DFT results

According to r2SCAN meta-GGA, a (101̄)-oriented surface of MoPd₇ intermetallic (C2/m, no. 12) has a workfunction of 4.68 eV. At the r2SCAN meta-GGA level, a (101)-oriented surface of samarium gold antimonide SmAuSb₂ (P4/nmm, no. 129) shows a workfunction of 4.45 eV. According to r2SCAN meta-GGA, the (101) surface of Sc3AgS (Pnma) has a workfunction of 3.32 eV. According to r2SCAN meta-GGA, a (112)-oriented surface of holmium rhodium phosphide HoRh₂P₂ (P4/nmm, no. 129) has a workfunction of 4.34 eV.